[GGA-PBEsol] MnGeF₆ (space group #2): net spin moment = 0.00 μB per atom
[HSE06 hybrid DFT] Cd3HgS3Te (space group P3m1), at 4 GPa: theoretical minimum direct band gap = 0.293 eV